Computed values

Na4TiSnO6 (C2) / MACE-MPA-0 (machine-learned potential) / shear modulus (Hill average) 52.81 GPa / Young's modulus (Hill average) 130.8 GPa / highest zone-centre vibration of the computed cell 595.0 cm⁻¹ / energy of mixing from Na2TiO3 and Na2SnO3 in the C2/c structure 19.75 meV/atom / Poisson's ratio (Hill average) 0.238 / longitudinal speed of sound in a polycrystal 6.146 km/s
InGaAl4P6 (Cm) / PET-OMAD-S (machine-learned potential) / shear modulus (Hill average) 39.46 GPa / Young's modulus (Hill average) 101.5 GPa / highest zone-centre vibration of the computed cell 438.5 cm⁻¹ / energy of mixing from GaAl2P3 and InAl2P3 in the Imm2 structure 3.479 meV/atom